First-principles data

As2SeTe2, 2D sheet / DFT (PBE) / VBM depth below vacuum: 4.68 eV
Ga4TeSeS2, 2D sheet / PBE0@PBE (remark: doubtful) / VBM depth below vacuum: 6.40 eV
CdCl2 (cadmium chloride), 2D sheet / SCAN / VBM depth below vacuum: 8.38 eV
ordered Mg0.5Cd0.5Cl2, 2D sheet, both in-plane lattice constants changed by +1.5% / r²SCAN+D3(BJ) / VBM depth below vacuum: 8.35 eV
WTe2 (tungsten ditelluride), 2D sheet, both in-plane lattice constants changed by +1% / WC / VBM depth below vacuum: 4.87 eV
GeS (germanium monosulfide), 2D sheet, lattice parameters set to GeSe values / DFT (PBE) / VBM depth below vacuum: 5.25 eV
HfZrS2Se2, 2D sheet / optB86b-vdW / VBM depth below vacuum: 5.97 eV
MoSe2, sheet / HSE06@PBE / VBM depth below vacuum: 5.43 eV
ordered Ga2Se0.5S2.5, 2D sheet, lattice parameters set to Sc4SeS5 values / PBEsol0 (remark: doubtful) / VBM depth below vacuum: 6.95 eV
Sc2Te3 (scandium(III) telluride), 2D sheet / HSE06 hybrid DFT / VBM depth below vacuum: 5.62 eV
ordered MoS0.5Se1.5, 2D sheet, uniaxial Δa/a_0 = +4% at fixed transverse dimensions, with a the shortest lattice vector / RPBE (remark: doubtful) / VBM depth below vacuum: 5.19 eV
CdI2 (cadmium iodide), 2D sheet / DFT (PBEsol) / VBM depth below vacuum: 6.25 eV
GeSe (germanium selenide), 2D sheet / DFT-LDA (remark: doubtful) / VBM depth below vacuum: 5.69 eV
tungsten vanadium molybdenum oxide (WV2MoO10), 2D sheet / rev-vdW-DF2 / VBM depth below vacuum: 5.81 eV
GeSb2S2Te2, 2D sheet / HSE06@PBE (remark: doubtful) / VBM depth below vacuum: 4.89 eV
GeBiSbTe4, 2D sheet / DFT (PBE) / VBM depth below vacuum: 5.08 eV
ordered MoSe0.5S1.5, 2D sheet, +1.2% uniaxial strain along the shortest lattice vector / DFT (PBE) (remark: doubtful) / VBM depth below vacuum: 5.55 eV
BiSbSTe2, 2D sheet, both in-plane lattice constants changed by +4.5% / DFT (PBE) (remark: doubtful) / VBM depth below vacuum: 5.41 eV
HfSe2 (hafnium diselenide), 2D sheet / DFT-LDA / VBM depth below vacuum: 5.58 eV
InS (indium monosulfide), 2D sheet / HSE06@PBE / VBM depth below vacuum: 6.92 eV
InGe2SbS5, 2D sheet / HSE06 hybrid DFT (remark: doubtful) / VBM depth below vacuum: 5.69 eV
LiAlCl4 (lithium tetrachloroaluminate), 2D sheet / HSE06 hybrid DFT / VBM depth below vacuum: 8.61 eV
InTe (indium monotelluride), 2D sheet, lattice parameters set to InSe values / DFT-LDA / VBM depth below vacuum: 4.87 eV
WSSe, 2D sheet / SCAN (remark: doubtful) / VBM depth below vacuum: 5.42 eV
ordered Hf0.5Ti0.5S2, 2D sheet / DFT-LDA / VBM depth below vacuum: 6.29 eV
GaS (gallium(II) sulfide), 2D sheet / SCAN / VBM depth below vacuum: 6.47 eV
ZrPtSe2Te2, 2D sheet, both in-plane lattice constants changed by -1.5% / WC (remark: doubtful) / VBM depth below vacuum: 4.64 eV
MoSSe, sheet / HSEsol (remark: doubtful) / VBM depth below vacuum: 6.48 eV
CrSiTe3 (chromium silicon telluride), 2D sheet / MS2 / VBM depth below vacuum: 5.11 eV
tungsten chromium oxide (WCrO6), 2D sheet / DFT (PBEsol) (remark: doubtful) / VBM depth below vacuum: 8.94 eV
Bi3SbSe6, 2D sheet, uniaxially strained in-plane by +2%, normal to a shortest lattice vector, remaining dimensions unchanged / rSCAN (remark: doubtful) / VBM depth below vacuum: 6.02 eV
GeSb2Se4, 2D sheet / DFT-LDA (remark: doubtful) / VBM depth below vacuum: 4.89 eV